First-principles data

Within MACE-MPA-0 (machine-learned potential), Cd4Al3GaAs4O4 (#1) is found to have a heat of formation of -0.93 eV per atom. Within WC, Cr2IrAu5 (I4/mmm) is found to have a mean density of states in a window of roughly ±0.2 eV centred on EF of 0.668 states/eV per atom, a spin polarization near EF of 71.45 % and a largest on-site spin moment of 3.516 μB. Within AM05, La2CrMoO8 (C2) (+2% uniaxial strain along [001]) is found to have a net magnetic moment μ of 0.17 μB/atom. Within rev-vdW-DF2, MgSiO3 (Pmma) is found to have a reciprocal of the direction-averaged inverse hole effective mass of 2.063 m0 and an E − E(Cmcm) of -104.6 meV/atom.